First-principles data

Q: What does DFT-r2SCAN give for the Σ = 5 (310) symmetric tilt boundary about [001] in fcc copper decorated with substitutional magnesium (magnesium at an areal density of one atom per 0.20 nm² of interface, tensile loading normal to the interface at 0 K, transverse lattice held constant, 40-site bicrystal with a minimum width of 3.6 Å and interfaces 12 Å apart, strain based on the impurity-free bicrystal's length)?
A: The distance between the Cu-Cu neighbours that the load stretches most (at 0% strain) is 2.40 Å and the radius of the largest void, to the nearest nucleus (at 0% strain) is 2.0 Å.